DFT results

bare Mo(110), surface Mo atom (bonded to 10 Mo, and to C of the adsorbate; level with the adsorbate-free surface's top heavy atom; one of 2 alike) beside intact adsorbed aniline, coverage 0.89 per nm² by r2SCAN on r2SCAN+rVV10 geometries => initial-state Bader charge of Mo (no core hole) 0.10 e, atoms-in-molecules (AIM) charge on Mo with the core vacancy present and its charge counted -0.35 e, spread of the Mo 3d5/2 initial-state shifts across like atoms (highest minus lowest) 0.12 eV
Cu (#225), substitutional Mo, 108-site supercell by r²SCAN (remark: the lone B has another site of nearly the same energy) => QTAIM atomic charge q(Mo) 0.54 e, shortest Mo-Cu interatomic distance 2.57 Å, distance of the molybdenum atom from its nominal lattice position 0.00 Å, CN(Mo) 12, relaxation volume 5.7 Å³, one-third of the trace of the elastic dipole tensor 5.8 eV